The reaction La* + 3 Cl* + 3 HCOOH(g) → La vacancy + La(HCOO)3(g) + 3 HCl(g) at a top La atom (originally bonded to 8 Cl) on LaCl<sub>3</sub>(10-10) (1.96 nm² supercell) was studied in HSE06-D3(BJ)//r2SCAN+rVV10 (remark: r2SCAN+rVV10 missed its lab check on which materials etch), where its overall reaction energy per atom removed equals 4.88 eV.
Si–N bond cleavage in Si(NHSiH<sub>3</sub>)<sub>2</sub>(NH<sub>2</sub>)-NH<sub>2</sub> (a silicon nitride cluster model) by OH⁻ with N(CH<sub>3</sub>)<sub>4</sub>⁺ in aqueous solution (with 3 extra water molecules treated explicitly, 1 mol L⁻¹ preassembled etchant, via an associative pathway) was studied in ωB97M-V/SMD//B3LYP-D4 (remark: this method missed its lab check; in ωB97M-V/SMD it lies below a neighboring minimum, so is no barrier from that side), where its ΔG(separated reactants → TS2) at 25 °C (H transfer) equals 24.5 kJ mol⁻¹.
the reaction RhCl(CO)2* → RhCl(CO)* + CO* on Si-terminated MnP-type RhSi(011) (axes b < a < c) precovered with 20.2 Rh per nm² (supercell area of 1.58 nm²) was studied in harmonic transition-state theory on optB88-vdW//rev-vdW-DF2 (remark: the same calculation in rev-vdW-DF2 missed its lab check on clean surfaces' barriers; the surface itself rearranges; may be too fast, as any rise to the separated fragments isn't counted), where its common logarithm of the reaction probability per molecule striking the surface from the gas at 300 °C equals 0.0.
An O atom (bonded to 4 In; to 3 In and 1 Ga without the defect; 1.98 Å from the defect) at an O vacancy holding one H (charge +1; as H on metal; the missing O was bonded to 4 In; nearest metals In at 2.0 Å, In at 2.3 Å, In at 2.4 Å, In at 2.5 Å and In at 3.3 Å) in indium gallium oxide (amorphous, 2 In per 1 Ga) was studied in r2SCAN (remark: such values missed their lab check; a learned potential made the glass; includes a lasting rearrangement of the glass), where its ¹⁷O quadrupole coupling constant (C_Q) equals 3.08 MHz and its electric field gradient asymmetry parameter equals 0.61.
A Pt<sub>Zr</sub> center in baddeleyite (zirconia) (charge -1, spin 1/2, about C1 symmetry, nucleus: O with 2 Zr at 1.99 to 2.07 Å and 1 Pt at 2.28 Å, 2.28 Å from the atom with the most spin) was studied in PBEsol on HSE06 geometries (remark: this charge is never the stable one), where its a<sub>iso</sub>(¹⁷O) equals -104 MHz, its anisotropic part b of the ¹⁷O hyperfine interaction (A∥ = a<sub>iso</sub> + 2b) equals -18.8 MHz, its ¹⁷O quadrupole coupling constant equals -3.37 MHz and its N↑ − N↓ in the atom's Voronoi cell equals 0.134 electrons.
Within ωB97M-V/SMD//B3LYP-D4, the reaction of H<sub>3</sub>PO<sub>4</sub> with Si(OSiH<sub>3</sub>)<sub>2</sub>(OCH<sub>3</sub>)–OSiH<sub>3</sub> (model compound for SiO<sub>2</sub>) that cleaves the Si–O linkage in aqueous solution (3 extra explicit H2O, [etchant] = 1 M, associative pathway) (remark: this method missed its lab check) is found to have a Gibbs energy ΔG of the post-reactive complex relative to the reactants at infinite separation (25 °C) of 29.2 kJ mol⁻¹.
Within r2SCAN with semicore states, an O atom (bonded to 1 Ga and 2 Zn at 1.82 to 1.97 Å) in gallium zinc oxide (amorphous, 1 Ga per 5 Zn) (quenched, defect-free, sample ID 7) (remark: such values missed their lab check; a learned potential made the glass) is found to have a ¹⁷O quadrupole coupling constant (C_Q) of 3.82 MHz.
A nearest-neighbor Sr<sub>Hf</sub>–W<sub>Hf</sub> pair in m-hafnium oxide (charge state 0) was studied in r2SCAN, where its net atomic charge from Bader analysis for one O atom 1.3 Å from the center of the defect equals -1.17 e, its net atomic charge from Bader analysis for one O atom 1.4 Å from the center of the defect equals -1.11 e, its net atomic charge from Bader analysis for one O atom 2.4 Å from the center of the defect equals -1.18 e, its O Bader charge (mean of 2 atoms, 2.7 Å from defect centre) equals -1.30 e, its net atomic charge from Bader analysis for one O atom 2.8 Å from the center of the defect equals -1.33 e and its net atomic charge from Bader analysis for one O atom 3.1 Å from the center of the defect equals -1.29 e.